| crystal | symmetry | system | method | remark | result |
|---|---|---|---|---|---|
| Mo-O scission by HOAc (aqueous, MoO₃ modeled as the cluster MoO₂(OH)-OMoO₂OH) | - | 3 further explicit waters, etchant at 1 mol/L, a path on which the metal first binds the new group | LC-ωPBE-D3(BJ)/SMD//B3LYP-D4 | this method missed its lab check; the change with temperature is unreliable; rough, as its top isn't a saddle; B3LYP-D4 and ωB97M-V disagree, so the saddle may be misplaced; the metal has fewer neighbors than in many solids, so may react far more easily than its film; the metal may hold too few waters; ωB97M-V's barriers on metals are below measured ones; forms with a further bridge, which can be much lower, were left out | log10(k_Eyring/s⁻¹) per bond at 80 °C with 1 mol/L etchant 3.5 |
| wurtzite gallium mononitride | P6₃mc | Si at the N position, charge -1, no free-carrier scattering, 1e20 defects/cm³, averaged over directions | r2SCAN + T-matrix and Boltzmann transport | this method missed its lab check on dopants that give free carriers; the defect's scattering is probably a little low; the change in the bonds probably reaches beyond the atoms calculated | reduction in lattice thermal conductivity at 300 K 46 %; Δ(1/κ) at 300 K 3.5 m K/kW |